Computed values

Formula & Space group & System & Method & Remark & Result \\
\hline
amorphous In-Ga-Zn-O (In:Ga:Zn = 4:1:1) & - & 12 Ga atoms, defect-free, quenched sample 2 & HSE06 on r2SCAN geometries & such values missed their lab check; a learned potential made the glass & mean absolute ⁷¹Ga quadrupolar coupling constant C_Q over all sites 16.8 MHz; ⟨abs(C_Q)⟩ of ⁷¹Ga over the 7 sites with 4 Ga–O bonds each 17.8 MHz; ⟨abs(C_Q)⟩ of ⁷¹Ga over the 5 sites with 5 Ga–O bonds each 15.3 MHz \\
methylated amorphous SiO$_2$ as a model for SiOCH, with 2.8 Si–CH$_3$ nm⁻² and 1.4 OH nm⁻² & - & diethyl sulfide adsorbed, 1.45 nm² cell & HSE06-D3(BJ)//r2SCAN+rVV10 & not checked against measurements; one patch of a glass that a learned potential made; the slab may have a lower form & molecular adsorption energy, E(surface + molecule) − E(surface) − E(molecule) -0.81 eV \\
gas-phase dissociative ionization e⁻ + W(NtBu)(NMe2)2 → W(NtBu)(NMe2) + NMe2⁺ + 2 e⁻ & - & - & B2GP-PLYP-D3(BJ)//ωB97X-D3(BJ) & not checked against measurements; a ground state's spin is unsure; the ion is taken intact, though it has a lower isomer & thermochemical threshold at 0 K 13.20 eV \\
reaction Mo(N(CH3)2)N* → MoN* + N(CH3)2* on Mo/N-terminated β-Mo2N(001) & - & - & RPBE//rev-vdW-DF2 & this method puts whole depositions too far uphill & energy of reaction with all species adsorbed separately 0.95 eV \\
gaseous InMeCl2 & - & - & PBE0-D3(BJ) & - & In-C bond length (central atom to ligand) 2.126 Å; In-Cl bond length (central atom to ligand) 2.325 Å; intrinsic atomic orbital charge on the central In 1.01 e; central-atom In charge from Bader charge analysis 1.46 e \\
a free-standing (-111) film of 5 cation layers cut from monoclinic (P21/c) Hf0.5Zr0.5O2 & - & Hf and Zr in alternate planes, with 6 H2O taken up on each face per 44 Å² cell & one-shot HSE06 on r2SCAN+rVV10 orbitals and geometries & not checked against measurements; some molecules are loosely bound and turn easily; sensitive to the arrangement of H; the k-mesh can miss a band edge & IE (higher-E$_{vac}$ face) 6.33 eV; ionization energy (IE) on the side with the lower vacuum energy 6.29 eV; electron affinity χ on the side with the higher vacuum level 0.81 eV; EA (lower-vacuum-level face) 0.77 eV; theoretical energy band gap (counting any surface states) 5.52 eV \\
splitting of surface-bound Ta(NH)I$_4$ into surface-bound TaI$_4$ and NH on the nitrogen-terminated (10$\bar{1}$1) face of the epsilon phase of TaN & - & - & optB88-vdW//rev-vdW-DF2 & the same calculation in rev-vdW-DF2 missed its lab check & barrier height from the adsorbed reactant to the transition state 1.14 eV \\
surface reaction Ru(hfac)(CO)(ads) → Ru(CO)(ads) + hfac(ads) on Ru(0001) & - & hfac: hexafluoroacetylacetonate & harmonic transition-state theory on r2SCAN+rVV10//rev-vdW-DF2 & the same calculation in rev-vdW-DF2 missed its lab check on barriers; the saddle has no imaginary mode on a rigid slab & log10 of the forward rate constant in s⁻¹ at 200 °C 5.4; log10 of the forward rate constant in s⁻¹ at 300 °C 6.7; log10 of the forward rate constant in s⁻¹ at 400 °C 7.6; base-10 logarithm of the per-site reverse rate constant in s⁻¹ at 300 °C and unit coverages 7.6 \\
gas-phase dissociative electron attachment e⁻ + RhCp(PH3) → Rh(PH3) + Cp⁻ & - & - & B2GP-PLYP-D3(BJ)//ωB97X-D3(BJ) & not checked against measurements; a ground state's spin is unsure & thermochemical threshold at 0 K 1.08 eV \\
gas-phase reaction RhCp(chd) + H2 → RhH(chd) + CpH & - & chd: 1,3-cyclohexadiene & transition-state theory on ωB97M(2)//PBE0-D3(BJ) & not checked against measurements; the saddle lies below the separated products; oxidative addition wasn't searched & log10(k′/s⁻¹), with k′ the pseudo-first-order rate constant at 100 Pa co-reactant and 200 °C -19.4; log10(k′/s⁻¹), with k′ the pseudo-first-order rate constant at 100 Pa co-reactant and 300 °C -14.3; log10(k′/s⁻¹), with k′ the pseudo-first-order rate constant at 100 Pa co-reactant and 400 °C -10.7 \\
gaseous InMe2(NMe3) & - & name: dimethyl(trimethylamine)indium & ωB97X-D3(BJ) & - & distance from the indium centre to a ligand carbon atom 2.190 Å; In–N interatomic distance 2.428 Å; C–In–C angle 117 °; angle C-In-N 96 ° \\
the second transition state in the aqueous cleavage of the Si-N bond of Si(NH2)3-NHSiH3 (a cluster model of silicon nitride) by F⁻ & - & 3 further explicit waters, etchant at 1 mol/L, associative path; at this point: H transfer & ωB97M-V/SMD//B3LYP-D4 & - & Si-N WBO (bond to leaving group) 0.45; IAO charge on the central Si atom 1.75 e; IAO charge on the leaving N -1.03 e \\
gaseous AsS & - & name: arsenic monosulfide & binary-encounter-Bethe (BEB) theory on Hartree-Fock orbitals with an ωB97M-V threshold & not checked against measurements & total electron impact ionisation cross-section at 50 eV 7.64 Å²; total electron impact ionisation cross-section at 70 eV 7.54 Å²; total electron impact ionisation cross-section at 100 eV 6.91 Å²; total electron impact ionisation cross-section at 200 eV 5.03 Å²; total electron impact ionisation cross-section at 500 eV 2.76 Å²; total electron impact ionisation cross-section at 1000 eV 1.62 Å² \\
tetragonal ordered Ge0.25Si0.75 & P-4m2 & substitutional Er on the Ge site, ordered alloy & DFT-r2SCAN & - & Er–Si nearest-neighbour bond length for charge -1 2.74 Å; off-center displacement of Er (charge state -1) 0.94 Å \\
HF-mediated Si–N bond breaking with H$_3$O⁺ participation in the SiF$_3$-N(SiH$_3$)$_2$ cluster model of SiN_x in aqueous media & - & 3 further explicit waters, etchant at 1 mol/L, its parts already together, associative path & ωB97M-V/SMD//B3LYP-D4 & this method missed its lab check & electronic complexation energy (reactant complex minus separated reactants) -30.4 kJ mol⁻¹; ΔE$_{elec}$ of TS1 (Si–F formation, H transfer) vs. separated reactants -25.9 kJ mol⁻¹; first-intermediate (adduct) electronic energy relative to the free reactants -55.6 kJ mol⁻¹; electronic energy of TS2 (H transfer) relative to the separated reactants -37.8 kJ mol⁻¹; ΔE$_{elec}$ of INT2 (adduct) vs. separated reactants -69.8 kJ mol⁻¹; electronic energy of the third saddle point (Si-N breaking) relative to the separated-reactant limit -48.6 kJ mol⁻¹ \\
H$_2$ adsorbed on Ir(111) with an C precoverage of 3.9 nm⁻² & - & 1.03 nm² cell & RPBE//rev-vdW-DF2 & the same calculation in rev-vdW-DF2 missed its lab check on clean surfaces; an adsorbed state may be short-lived; only a state on top of the layer, and a chemisorbed one may have been missed & energy of adsorption (negative = exothermic) 0.01 eV \\
reaction Rh(acac)2* → Rh(acac)* + acac* on Si-terminated MnP-type RhSi(011) (axes b < a < c) & - & acac: acetylacetonate & optB88-vdW//rev-vdW-DF2 & this method puts whole depositions too far uphill & energy of reaction with all species adsorbed separately -0.70 eV \\
twin boundary in NiSi (MnP-type, twin plane (021)) & - & - & DFT-r2SCAN & not checked against measurements & grain-boundary energy γ$_{GB}$ 1.209 J m-2; interfacial excess volume per unit area 0.02 Å \\
homogeneous gas reaction in which Co(CH$_2$CHCH$_2$)(CO)$_2$ oxidatively adds H$_2$ to afford CoH$_2$(CH$_2$CHCH$_2$)(CO)$_2$ & - & - & transition-state theory with Eckart tunneling on r2SCAN-D4//ωB97X-D3(BJ) & the same calculation in ωB97M-V missed its lab check on rates; may be far slower at low pressure & log10 of the high-pressure-limit rate constant (cm³ molecule⁻¹ s⁻¹) at 100 °C -14.8; log10 of the high-pressure-limit rate constant (cm³ molecule⁻¹ s⁻¹) at 200 °C -14.3; log10 of the high-pressure-limit rate constant (cm³ molecule⁻¹ s⁻¹) at 300 °C -13.9; log10 of the high-pressure-limit rate constant (cm³ molecule⁻¹ s⁻¹) at 400 °C -13.6 \\
amorphous hydrogenated silicon with 10 at.% hydrogen content (simulated as H$_{12}$Si$_{108}$) & - & one NO molecule, at one cell's lowest site, centred 2.74 Å from the nearest atom of the undisturbed glass, closest contact O to H 2.59 Å & PBE0-D3(BJ) on r2SCAN+rVV10 geometries & not checked against measurements; a learned potential made the glass; the search can miss sites where the gas takes an electron or reacts; for the intact gas, which may also react with the glass & solution energy (relative to the free gas, negative if bound) -0.30 eV \\
bare Cu(111) versus amorphous SiO2 with 4.1 F per nm² & - & initial uptake of HfCl4 with no inhibitor, precursor at 10 Pa & transition-state theory on r2SCAN+rVV10 (no better than guessing on published processes) & this method missed its lab check on sticking probabilities; first steps on ideal surfaces, not a film's selectivity; one patch of a glass that a learned potential made; the limits are for a further step that takes 1 s or no time; the slab has a lower form; this approach missed its lab check on selectivity & lower limit of log10 of the uptake rate on Cu(111) over that on fluorinated SiO2 (150 °C) 6.7; lower limit of log10 of the uptake rate on Cu(111) over that on fluorinated SiO2 (250 °C) 3.1; lower limit of log10 of the uptake rate on Cu(111) over that on fluorinated SiO2 (350 °C) 0.7; upper limit of log10 of the uptake rate on Cu(111) over that on fluorinated SiO2 (150 °C) 12.4; upper limit of log10 of the uptake rate on Cu(111) over that on fluorinated SiO2 (250 °C) 12.9; upper limit of log10 of the uptake rate on Cu(111) over that on fluorinated SiO2 (350 °C) 13.6 \\
Si(111) covered with hydrogen except at the reacting site & - & band of the Si-H stretch of SiH bonded to three Si (one mode per cell) at the reacting site after the step SiH4(g) → SiH3* + H* (at two neighbouring top atoms (bare Si and bare Si)), 1.2 nm² cell & DFT-PBEsol & not checked against measurements; the product may have lower forms; rough, from few k-points & infrared intensity per cell, sum of the two in-plane polarizations 0.6 km/mol \\
gaseous AlH2(nPr) & - & name: dihydrido(propyl)aluminium & r2SCAN-D4//ωB97X-D3(BJ) & - & adiabatic ionization potential 8.47 eV \\
monoclinic hafnium(IV) oxide & P2$_1$/c & titanium interstitial defect ($\mathrm{Ti_{i}}$), charge -1, spin 1/2, about C1 symmetry, nucleus: Hf with 7 O at 2.10 to 2.30 Å and 1 Ti at 2.51 Å, 2.51 Å from the atom with the most spin & DFT-HSE06 & hardly checked against measurements for such a metal; the orbital term is left out, and may be large; the isotropic part lacks core polarization & ¹⁷⁷Hf principal hyperfine coupling constant (smallest in magnitude) 0.42 MHz; principal component of A(¹⁷⁷Hf) with the second-largest magnitude -7.55 MHz; largest-magnitude principal value of the ¹⁷⁷Hf hyperfine tensor -10.8 MHz \\